Calculated properties

Compound  System  Method  Remark  Lowest-energy charge state over the entire GaAs bandgap [e]
an O vacancy near the interface of Al2O3 on As-terminated GaAs(001)  1.8 Å into the amorphous Al2O3 from interface 1, the upper As-terminated (001) face of GaAs against Al2O3  HISS  one site in one model; shallow levels aren't counted  0.00